Mn6Co5Ga(010) (space group Cmmm), slab thickness = 12.0 Å
functional: DFT (PBEsol)
E_surf: 2.75 J/m²

Sr2AgGe2 (space group C2/m)
functional: TASK
density of states within about 0.4 eV of the Fermi energy: 0.332 states/eV per atom

α-CuInSe2
functional: r2SCAN+rVV10
E_f: -0.54 eV/atom
expt.: formation enthalpy -200 kJ/mol

NaNiAsO4 (space group P-1), neutral O vacancy (3-fold site), 42-atom cell
functional: DFT (r2SCAN)
total spin magnetic moment of the cell: 12 Bohr magnetons
largest local magnetic moment (spin contribution): 1.685 Bohr magnetons